DFT results

- SnO2 (P42/mnm) doped on the O site at an atomic ratio Se/(Se+O) of 2.08% (1.1×10²¹ cm⁻³), periodic array of neutral dopants, at the undoped r2SCAN lattice, site symmetry m, no spin-orbit coupling: HSE06 on r²SCAN geometries (remark: not checked against measurements; another form is close in energy, and other methods may prefer it) calculated mean energy of the second-lowest Se p level in the gap (above the valence band edge) 0.970 eV, calculated bottom of the second-lowest Se p level in the gap (above the valence band edge) 0.940 eV, calculated top of the second-lowest Se p level in the gap (above the valence band edge) 0.990 eV, filling of the second-lowest Se p level in the gap 100 %, share on Se of the second-lowest Se p level in the gap 49 %